Calculated properties

Within r2SCAN meta-GGA, neutral v_O in triclinic tungstia (P-1, #2) (2i site at (0.28, 0.49, 0.99), O-rich conditions) is found to have an energy of formation of 3.8 eV.

Within r2SCAN meta-GGA, neutral v_Mn in Mn3Ni5 (Cmmm, #65) (Wyckoff 2a, (x, y, z) = (0, 0, 0), Mn-rich chemical potentials) is found to have an energy of formation of 2.2 eV.